{"formula": "oxygen vacancy (V_O) close to the interface between amorphous Al2O3 and amorphous InGaZnO4", "case": "5.1 Å deep in the a-Al2O3 layer measured from interface 1, bonded to 4 Al", "xc": "HSE06", "remark": "one site in one model; one charge is only metastable; this method missed its lab check", "defect level (+1/0) above E_V of a-InGaZnO4 [eV]": 3.32, "conduction band minimum of amorphous InGaZnO4 minus the (+1/0) charge transition level [eV]": -0.70, "defect level (+1/0) above E_V of a-Al2O3 [eV]": 3.11, "conduction band minimum of amorphous Al2O3 minus the (+1/0) charge transition level [eV]": 2.32}
{"formula": "N-decorated O vacancy near the interface of amorphous SiO2 on amorphous InGaZnO4 (interface model 2)", "case": "at a depth of 2.3 Å in amorphous InGaZnO4 from interface 1", "xc": "r2SCAN", "remark": "one site in one model; the glass itself may hold the carrier; includes a wider rearrangement of the stack; the same calculation in HSE06 missed its lab check", "defect level (+2/+1) above E_V of a-InGaZnO4 [eV]": 0.69, "defect level (+1/-1) above E_V of a-InGaZnO4 [eV]": 1.15}